{"formula": "CdI2-type nickel(IV) oxide", "xc": "HSE06+D3(BJ)", "calculated widest gap near the Fermi level [eV]": 2.557, "calculated gap between filled and empty levels [eV]": 2.557}
{"formula": "RuFeP4", "sg": "#10", "case": "neutral missing iron atom, supercell of 24 atoms", "xc": "HSE06", "calculated gap between filled and empty levels [eV]": 0.169}
{"formula": "ordered Sn0.4375Si0.0625Ge0.5", "sg": "#1", "case": "neutral missing germanium atom (site 6 of 8), supercell of 32 atoms", "xc": "PBEsol", "calculated gap between filled and empty levels [eV]": 0.000}
{"formula": "GaAl5As2Sb4", "sg": "#156", "case": "magnesium-for-gallium substitution, sublattice concentration 1/4", "xc": "HSE06", "remark": "doubtful: a missing or small moment may come from starting with too little spin, or none", "net spin moment of the cell [μB]": 0.000, "largest spin moment on one atom [μB]": 0.000}
{"formula": "(100) TaVSi surface", "sg": "#129", "case": "slab thickness = 5.3 Å", "xc": "PBEsol", "density of states within about 0.2 eV of the Fermi level [states/eV per atom]": 0.835}
{"formula": "Y4CTe2", "sg": "#12", "xc": "r2SCAN+SOC", "remark": "doubtful: it includes the strain energy of another functional's geometry", "formation energy [eV per atom]": -1.09}
{"formula": "(010) In4GaAs2Sb3 surface", "sg": "#44", "case": "slab thickness = 8.9 Å", "xc": "HISS", "calculated smallest direct gap [eV]": 1.046}
{"formula": "CuSn2GaO4", "sg": "C2/m", "xc": "SevenNet-l3i5 (machine-learned potential)", "bulk modulus [GPa]": 59}